DFT results

crystal; space group; case; functional; remark; result
lone hafnium atom on a free-standing one-layer 1H-WS₂ membrane with one vacant S column (two S atoms missing); -; where it lands, in a periodic sheet of 79 atoms; HSE06+rVV10 on r2SCAN+rVV10 geometries; -; "highest occupied level relative to vacuum on the atom side -5.51 eV; absolute LUMO level on the vacuum scale, atom side -3.69 eV"
clean p(2×2) Ge(100) with tilted (buckled) surface dimers and adsorbed SiH₂Cl₂; -; coverage 0.78 per nm², intact; r2SCAN+rVV10; at best metastable, as a reacted form is lower in r2SCAN+rVV10; "E_def(surface) 0.01 eV; adsorbate preparation energy 0.01 eV; interaction energy between the distorted adsorbate and distorted surface -0.46 eV; non-local dispersion part of the adsorption energy -0.24 eV; adsorption-induced change in zero-point energy 0.01 eV; highest harmonic wavenumber of the adsorbate 2292 1/cm"
single Pb atom on freestanding monolayer h-BN with one B vacancy; -; -; r2SCAN+rVV10; this method missed its lab check; "binding energy at the most stable site, relative to the free atom (positive = bound) 6.30 eV; ETS − E_free atom for penetration through the sheet -1.60 eV; relative energy of the deepest site (zero: Pb atom in its bulk) -3.20 eV; energy at the through-sheet saddle point with respect to bulk lead 1.50 eV; energy of the lowest-energy site referenced to the adatom on the pristine sheet -5.77 eV; ETS for penetration vs. adatom on the pristine sheet -1.07 eV"
Ir(111) slab with a p(2×2) array of O adatoms in threefold fcc positions (¼ monolayer); -; O atom (bonded to H and C, and to Ir of the surface) of intact adsorbed hexafluoroacetylacetone (enol), coverage 0.98 per nm²; r2SCAN+rVV10; a bond of the surface opens; "bond length d(O-H) 0.97 Å; bond length d(O-C) 1.49 Å; adsorbate–substrate bond distance d(O–Ir) 2.17 Å; height relative to the topmost heavy atom of the surface before adsorption 0.9 Å"
wurtzite GaN(0001) thin film sandwiched between RhAl(110) electrodes under short-circuit conditions; -; 8 cation planes thick, CsCl-type RhAl strained to fit the film, abrupt single-domain model; LDA on r2SCAN+rVV10 geometries; "not checked against measurements; the electrode is strained by up to 7.4%"; out-of-plane electric field in the film (negative when opposite to the polarization) 3.7 MV/cm
ferroelectric LiTaO3; R3c; interstitial F; HSE06; "a lower state may be missing; the host's gap is unsure; the guest may have taken a host atom's site; this method missed its lab check"; "charge-state transition level (−/+) referenced to the VBM 2.47 eV; charge-state transition level (−/+) under the CBM 3.02 eV"
diamond cubic Si; No. 227; Hf_Si, neutral, Hf relaxed off the site, 1e20 defects/cm³; r2SCAN + T-matrix and Boltzmann transport; this method missed its lab check; "average phonon-defect scattering rate at 1 THz 4.7 ns⁻¹; average phonon-defect scattering rate at 1.5 THz 22 ns⁻¹; average phonon-defect scattering rate at 2 THz 160 ns⁻¹; average phonon-defect scattering rate at 3 THz 140 ns⁻¹; average phonon-defect scattering rate at 4 THz 190 ns⁻¹; average phonon-defect scattering rate at 6 THz 150 ns⁻¹"
gas-phase abstraction pathway from SiHCl₃ + H to SiHCl₂ + HCl; -; -; r2SCAN-D4//ωB97X-D3(BJ); -; ΔH of reaction at 298 K 23.7 kJ/mol
the reaction Rh(CH3NC(CH2)NCH3)* → Rh* + CH3NC(CH2)NCH3* on Si-terminated MnP-type RhSi(011) (axes b < a < c); -; -; rev-vdW-DF2; "this method missed its lab check; no saddle was found on the path"; energy barrier of the proposed pathway from the adsorbed reactant 1.13 eV
a-In-Zn-O (cation ratio In:Zn = 1:5); -; "Zn atom (bonded to 4 O; 2.54 Å from the defect) at interstitial H (charge +1; as a hydroxyl; nearest metals Zn at 2.3 Å, Zn at 2.4 Å, Zn at 2.4 Å, Zn at 2.5 Å and Zn at 2.9 Å)"; LAK on r2SCAN geometries; "such values missed their lab check; a learned potential made the glass; includes a lasting rearrangement of the glass"; C_Q(⁶⁷Zn) 18.4 MHz
zinc-blende GaP; F-43m; H on P's site, charge +2, H relaxed off the site; PBEsol; rough, as an atom is too loosely held to be harmonic; "k_stretch(H–Ga) for the Ga closest to H among those adjacent to it or to its initial site 7.0 eV/Å²; H–Ga stretching force constant for the 2nd to 4th nearest Ga among the neighbors of H and of its initial site -0.6 eV/Å²"
amorphous HfO₂ capacitor with TiN(001) electrodes and 5.2 excess O atoms per nm²; -; "La on Hf's site (2.9 Å into the amorphous HfO2 from the electrode's outer plane; nearest its centre are La at 0.0 Å, O at 2.3 Å and O at 2.3 Å) in a stack"; PBEsol on r2SCAN geometries; "atoms' shifts narrowly missed their lab check; one small model of the interface; the stack has a lower, rebuilt form; includes a wider rearrangement of the stack; atoms move off their sites"; "defect-induced initial-state O 1s binding-energy shift for one atom 2.3 Å from the defect center (lower-valued of 2 site types at that distance) -0.43 eV; defect-induced O 1s XPS binding energy shift in the initial-state approximation for the one atom of the higher-valued of 2 types located 2.3 Å from the center of the defect -0.37 eV; defect-induced initial-state O 1s binding-energy shift for one atom 2.4 Å from the defect center (lower-valued of 2 site types at that distance) -0.16 eV; defect-induced O 1s XPS binding energy shift in the initial-state approximation for the one atom of the higher-valued of 2 types located 2.4 Å from the center of the defect -0.03 eV; change in initial-state O 1s binding energy caused by the defect at one atom 2.5 Å from its centre -0.16 eV; defect-induced initial-state O 1s binding-energy shift for one atom 2.6 Å from the defect center (lower-valued of 2 site types at that distance) -0.27 eV"
one added water molecule (whole or as two hydroxyls) in amorphous In-Ga-Zn oxide (In:Ga:Zn = 2:1:1); -; at a site beside a void where it rests at charge 0 as two hydroxyls, with O bonded to Zn at 2.06 Å, In at 2.11 Å, and O bonded to Ga at 1.85 Å, Zn at 2.04 Å; DD-PBE0; "a learned potential made the glass; not checked against measurements, and a related check on crystals missed; one site in one model"; reaction energy for dissociation of the molecule into two hydroxyls -0.45 eV
amorphous HfSiO4; -; one Ar atom; transition-state theory on r2SCAN+rVV10; "not checked against measurements; a learned potential made the glass; uncertain by an order of magnitude or more; a real film may be far more permeable; in some cells the top is approximate, as no saddle converged"; "log10 of the permeability coefficient in mol/(m·s·Pa) at infinite dilution and 25 °C, median over 5 simulation cells -48.8; log10 of the permeability coefficient in mol/(m·s·Pa) at infinite dilution and 200 °C, median over 5 simulation cells -36.0; log10 of the permeability coefficient in mol/(m·s·Pa) at infinite dilution and 400 °C, median over 5 simulation cells -29.5; log10 of the permeability coefficient in mol/(m·s·Pa) at infinite dilution and 900 °C, median over 5 simulation cells -22.9"
dissociation of an isolated SiBr₂I₂ molecule into SiBr₂I and I⁻ upon capture of a free electron; -; -; ωB97M-V//ωB97X-D3(BJ); not checked against measurements; thermodynamic energy threshold E_thr at 0 K -0.04 eV
perovskite-type SrTiO₃/LaAlO₃ superlattice with (111) interfaces; -; 2 and 2 cation planes in turn, stress-free, space group P1, pseudocubic axes a ≤ b ≤ c; PBEsol; "not checked against measurements; functionals give different space groups; omits the quantum motion that keeps real SrTiO3 non-polar"; "average polar shift of Ti in the a direction 0.033 Å; average polar shift of Ti in the b direction 0.033 Å; average polar shift of Ti in the c direction 0.033 Å"
gaseous Fe(OH); -; name: hydroxoiron; ωB97M-V//ωB97X-D3(BJ); -; "Fe 4s character of the added electron's orbital in the geometry-optimised anion 76 %; Fe 3d character of the added electron's orbital in the geometry-optimised anion 14 %; excess-electron MO fraction outside the free atoms' occupied AO shells (optimized anion) 8 %; root-mean-square orbital radius r_rms of the excess electron (relaxed anion) 2.1 Å"
β-N₄Si₃; -; C_N-B_Si associate, in its lowest form at each charge; DD-r2SCAN; not checked against measurements; "Ω_rel at q = 0 -5.5 Å3; dE_f/dε for biaxial strain in the (001) plane, tension positive, q = 0 -60 meV/%; strain derivative of the defect formation energy for uniaxial stress along [100] (tensile strain positive), charge state 0, minimum over defect orientations -25 meV/%; dE_f/dε for uniaxial stress ∥ [100] (ε > 0 in tension, q = 0, max. over orientations) -12 meV/%"
h-BN; No. 194; Ti_B, in the growth that favours it most, with chemical potentials relative to the elements of -1.98 eV for Ti and -0.72 eV for B; r2SCAN+rVV10 with HSE06 band edges; "not converged with the cell's size; not checked against measurements"; "charge-state +1 formation energy (EF at the VB maximum) 1.49 eV; charge-state 0 formation energy (EF at the VB maximum) 4.76 eV; charge-state -1 formation energy (EF at the VB maximum) 9.13 eV; charge-state -2 formation energy (EF at the VB maximum) 14.88 eV; E_form (EF at midgap) 4.25 eV"
hydroxylated (-111) surface of monoclinic HfO₂, bearing 2.3 terminal and 2.3 bridging OH groups per square nanometre; -; reaction O-H* + SiH2(NEt2)2 → O-SiH2(NEt2)* + HNEt2 (first ligand exchange), 1.31 nm² cell; RPBE//r2SCAN+rVV10; "r2SCAN+rVV10 missed its lab check on barriers; a barrierless path may exist; a higher saddle may lie on the way; a lower path may exist; the by-product is still bonded; the reference surface relaxed to a lower form"; reverse activation barrier measured from the adsorbed final state 0.26 eV
Heusler ScCu2In; Fm-3m; r2SCAN structure; r2SCAN + spin-orbit coupling; -; ρ₀λ product (constant mean free path approximation) 13.6 ×10⁻¹⁶ Ω m²
hexagonal GaN; -; Hg_Ga, net spin 1 μB at charge 0 and 0 μB at charge -1; HISS; such values missed their lab check; "vertical emission energy for radiative capture of an electron by the defect in charge state 0 2.43 eV; vertical excitation energy from the defect level to the CBM, initial charge state -1 3.56 eV; vertical emission energy for recombination of a valence band hole with the defect in charge state -1 0.50 eV; vertical valence-band-to-defect transition energy, initial charge 0 1.63 eV"
gas-phase dissociative electron attachment e⁻ + acac → CH3C(O)CHCO⁻ + CH3; -; parent molecule: the neutral radical of the acetylacetonato ligand; ωB97M-V//ωB97X-D3(BJ); not checked against measurements; thermodynamic energy threshold E_thr at 0 K 0.54 eV
Si in place of one Ti atom 0.6 Å below the Si/Ti-terminated C54-TiSi2(131) surface; -; axes a < b < c; rev-vdW-DF2; metastable, as a structure with a displaced host atom lies lower; "perpendicular height of silicon measured from the outermost atoms of the clean surface -0.63 Å; Si offset from the lattice site 0.64 Å; r(Si–Si) to the nearest neighbouring Si atom 2.41 Å; closest silicon–titanium contact distance 2.68 Å; net Bader charge of Si -0.21 e; maximum displacement of the host atoms 0.71 Å"
bare bixbyite-type Y₂O₃(111); -; reaction YCl3(NH3)* + 3 H* (on O) → Y vacancy holding 3 H + YCl3(NH3)(g) at a top Y atom (originally bonded to 5 O), 1.94 nm² cell; ωB97M-V//r2SCAN+rVV10; "not checked against measurements; a state may be metastable"; etch product desorption energy 5.96 eV
TaSi₂(10-12)-Si surface carrying an atomic Cl adlayer; -; 1.53 nm² cell; optB88-vdW//rev-vdW-DF2; "not checked against measurements; the surface itself rearranges; may be far too high, as forms that rebuild the surface were set aside"; adsorbate formation energy averaged over the layer, 10.5 nm⁻², with the chemical potential set by Cl₂(g) -1.86 eV
180° ferroelectric domain wall lying in the (11-20) plane of wurtzite Zn₀.₈₃₃Mg₀.₁₆₇O; -; the armchair inversion boundary, one random arrangement of 240 sites; r2SCAN+rVV10; -; "single-domain lattice parameter a 3.232 Å; unit-cell parameter c in the single-domain state 5.178 Å"
Ti in place of one Al atom in the top plane of the Al-terminated γ-TiAl(110) surface; -; indices of the four-atom cell; rev-vdW-DF2; this method missed its lab check on pure metals; "substitutional formation energy E_form (Ti supplied by solid titanium, Al removed to solid aluminum) 1.02 eV; segregation energy relative to the equivalent site 5.5 Å below the surface (negative if this site is favored) 0.10 eV"
otherwise clean Si(001)-2×1; -; reaction H* + H* → H2(g) (recombinative desorption) at facing atoms of two dimer rows (Si-H and Ge-H), 2.36 nm² cell; rev-vdW-DF2//r2SCAN+rVV10; "not checked against measurements; a bare dimer is flat rather than buckled in some state; a state with two lone dangling bonds may have a lower, spin-polarized form"; reaction energy with products at infinite separation 0.94 eV
bare Cu(111); -; O atom (bonded to H and O, and to Cu of the surface) of intact adsorbed H2O2, coverage 1.14 per nm²; PBEsol ΔSCF on r2SCAN+rVV10 geometries; "not checked against measurements; at best metastable, as a reacted form is lower"; O 1s XPS chemical shift with respect to O bonded to H and O in H₂O₂ gas, with the work function of the surface before adsorption added -3.04 eV
gaseous [CuI]2; -; name: copper monoiodide dimer; B2GP-PLYP-D3(BJ)//ωB97X-D3(BJ); -; IP_vert 8.68 eV
surface step RhCl₃* + H* → RhCl₂* + HCl* on the Al/Rh-terminated (110) face of RhAl; -; -; RPBE//rev-vdW-DF2; this method puts whole depositions too far uphill; ΔrE for separately adsorbed species 0.20 eV